The neutral point defect Ni(Si) (site 2 of 2) in CoNi2RuSi8 (I4/mmm, no. 139) (24-atom supercell) was studied in HSE06 hybrid DFT, where its mean density of states in a window of roughly ±0.4 eV centred on EF equals 0.279 states/eV per atom.

Within WC, the point defect Mg(Ag) in AgLa4Zn3 (P4/mmm, no. 123) (on 1 of 4 sublattice sites) is found to have a mean density of states in a window of roughly ±0.4 eV centred on EF of 0.954 states/eV per atom.

The point defect Te(Bi) (next to 3 Al and 1 Ga) in ordered Ga0.5Al0.5Bi (R3m, no. 160) (on 1 of 14 sublattice sites) was studied in r2SCAN meta-GGA, where its mean density of states in a window of roughly ±0.4 eV centred on EF equals 0.129 states/eV per atom.

Within BEEF-vdW, the point defect La(Hf) in 1T-HfTe2 (P-3m1, no. 164) (on 1 of 9 sublattice sites) is found to have a mean density of states in a window of roughly ±0.4 eV centred on EF of 0.234 states/eV per atom.

C6NbSi3Ta2 (P3m1, no. 156) was studied in HSE06 hybrid DFT, where its mean density of states in a window of roughly ±0.4 eV centred on EF equals 0.159 states/eV per atom.

The neutral point defect V(P) in Cu3PS4 (P-43m, no. 215) (32-atom supercell) was studied in r2SCAN meta-GGA, where its mean density of states in a window of roughly ±0.4 eV centred on EF equals 0.539 states/eV per atom.

Within HSE06 hybrid DFT, the neutral point defect V(N) (next to 6 Ti) in C2Hf2N5Ti5 (P-1, no. 2) (28-atom supercell) is found to have a mean density of states in a window of roughly ±0.4 eV centred on EF of 0.270 states/eV per atom.

Within vdW-DF2, the point defect C(N) (site 1 of 2) in HfMoN6Nb4 (R3, no. 146) (16.7% C doping) is found to have a mean density of states in a window of roughly ±0.4 eV centred on EF of 0.295 states/eV per atom.

The neutral point defect Sc(Al) (12-fold site) in Al5FeSc (P4/mmm, no. 123) (28-atom supercell) was studied in r2SCAN meta-GGA (remark: doubtful: the average over energy may be far from the value at the Fermi level itself, and can even change the other way), where its mean density of states in a window of roughly ±0.4 eV centred on EF equals 0.457 states/eV per atom.

Within DFT (PBEsol), the neutral point defect Ni(Pt) in MgNiPt2 (P4/mmm, no. 123) (32-atom supercell) is found to have a mean density of states in a window of roughly ±0.4 eV centred on EF of 0.967 states/eV per atom, a spin polarization near EF of -16.63 %, a total spin magnetic moment of the cell of 6.445 Bohr magnetons and a largest single-site spin moment (m_max) of 0.521 Bohr magnetons.

Within r²SCAN+D3(BJ)-ATM, TaMo3Ge4Si4 (Pm) is found to have a mean density of states in a window of roughly ±0.4 eV centred on EF of 0.196 states/eV per atom.

Within r²SCAN+D3(BJ), CGa6Ta10 (P-31m, no. 162) is found to have a mean density of states in a window of roughly ±0.4 eV centred on EF of 0.422 states/eV per atom.